Calculated properties

1. cesium rubidium arsenide (Cs₆RbAs) (No. 15): r2SCAN meta-GGA density 2.00 g/cm³, energy above competing phases 26 meV/atom, cohesive energy 1.16 eV/atom, states at Fermi level 0.64 per eV per atom
2. zinc beryllium selenide (ZnBeSe₂) (No. 115): r2SCAN meta-GGA density 4.85 g/cm³, energy above competing phases 26 meV/atom, cohesive energy 3.45 eV/atom
3. D019 Co₃Pt: r2SCAN meta-GGA density 12.87 g/cm³, energy above competing phases -49 meV/atom, cohesive energy 5.08 eV/atom, states at Fermi level 0.49 per eV per atom
4. Nb2CuAl3 (R-3m): r2SCAN+rVV10 density 6.10 g/cm³, energy above competing phases -76 meV/atom, cohesive energy 5.30 eV/atom, states at Fermi level 0.10 per eV per atom
5. Nd4SbTe3 (I4/mmm): r2SCAN+rVV10 density 7.01 g/cm³, energy above competing phases 1 meV/atom, states at Fermi level 0.48 per eV per atom
6. yttrium copper scandium telluride (YCu₂ScTe₄) (No. 156): r2SCAN+rVV10 density 6.01 g/cm³, energy above competing phases 37 meV/atom, cohesive energy 4.32 eV/atom
7. In3S (R-3m): r2SCAN+rVV10 density 6.35 g/cm³, energy above competing phases 67 meV/atom, cohesive energy 3.04 eV/atom, states at Fermi level 0.33 per eV per atom
8. neodymium iridium germanide (NdIrGe) (No. 62): r2SCAN meta-GGA density 11.29 g/cm³, energy above competing phases 11 meV/atom, states at Fermi level 0.56 per eV per atom
9. CdCu₂S₂SiTe₂ (No. 42): r2SCAN+rVV10 density 5.31 g/cm³, energy above competing phases 73 meV/atom, cohesive energy 3.55 eV/atom
10. copper magnesium iron oxide (Cu₃MgFe₂O₈) (No. 166): r2SCAN+U density 5.29 g/cm³, energy above competing phases 60 meV/atom, states at Fermi level 0.24 per eV per atom
11. intermetallic Y₂Ir₂In (No. 71): r2SCAN meta-GGA density 10.45 g/cm³, energy above competing phases -24 meV/atom, cohesive energy 5.82 eV/atom, states at Fermi level 0.68 per eV per atom
12. strontium dysprosium molybdenum oxide (Sr₂DyMoO₆) (No. 14): r2SCAN+rVV10 density 6.40 g/cm³, energy above competing phases 6 meV/atom
13. chromium ruthenium phosphide (CrRuP) (No. 62): r2SCAN meta-GGA density 7.63 g/cm³, energy above competing phases -143 meV/atom, cohesive energy 5.02 eV/atom
14. nickel zirconium germanide (Ni₂ZrGe) (No. 62): r2SCAN meta-GGA density 8.18 g/cm³, energy above competing phases 70 meV/atom, cohesive energy 5.32 eV/atom, states at Fermi level 0.48 per eV per atom
15. B2 ScCd (Pm-3m): r2SCAN meta-GGA density 5.99 g/cm³, energy above competing phases -66 meV/atom, cohesive energy 2.87 eV/atom, states at Fermi level 0.80 per eV per atom
16. Ti8O13 (R-3): r2SCAN meta-GGA density 4.08 g/cm³, energy above competing phases 28 meV/atom, cohesive energy 6.72 eV/atom